1. CsNaOsO<sub>4</sub> (I-4): DFT-r2SCAN volume 23 Å^3/atom